{"formula": "fcc Mo", "xc": "WC", "density of states at the Fermi level [states/eV per atom]": 1.282, "Fermi velocity averaged over the Fermi surface [10⁵ m/s]": 5.345}
{"formula": "Ag₄AuNiSn₂ intermetallic", "sg": "P4̄m2, no. 115", "xc": "DFT (LDA)", "remark": "doubtful", "density of states at the Fermi level [states/eV per atom]": 0.353}
{"formula": "Ga₂HgSn intermetallic", "sg": "Cm, no. 8", "xc": "DFT-PBE", "density of states at the Fermi level [states/eV per atom]": 0.421}
{"formula": "RhCu", "sg": "P-6m2", "xc": "AM05", "density of states at the Fermi level [states/eV per atom]": 1.623, "Fermi velocity averaged over the Fermi surface [10⁵ m/s]": 2.416, "largest on-site spin moment [μ_B]": 0.166}